First-principles data

With r2SCAN, we obtain for AlIn2GaO4F4 (Cm) (remark: doubtful: the cell and its end members may not have kept one structure) an energy of mixing from AlGa3O4F4 and AlIn3O4F4 in the P3m1 structure of 25.87 meV/atom.